a-InGaZnO (In:Ga:Zn = 1:3:6), 13 O atoms (those within 4 Å of the defect) at an O vacancy holding one H (charge -1; as H on metal; the missing O was bonded to 1 Ga and 3 Zn; nearest metals Ga at 1.8 Å, Zn at 2.0 Å, Zn at 2.0 Å, Zn at 2.6 Å and In at 3.3 Å)
functional: r2SCAN
remark: not checked against measurements; a learned potential made the glass; it may ionize in a larger cell; metals trap two of the electrons, and in HSE06 such forms are almost never as stable as charge +1; without the cell's charged background, about 0.2 eV higher per unit of positive charge
site-averaged initial-state O 1s CLBE shift relative to the same sites without the defect: -0.03 eV